DFT results

Calculations on LiZrSe2 (P-3m1, No. 164) (-0.75% [0001] uniaxial strain) with DFT (PBEsol) (remark: without LO-TO splitting) yield a top optical phonon of 337 cm⁻¹.
Calculations on NaLuRuH6 (F-43m, No. 216) (applied [110]–[001] shear of +2.25%) with DFT (r2SCAN) yield an energy relative to the unstrained cell of 0.741 meV/atom and a shear stress of 1.164 GPa.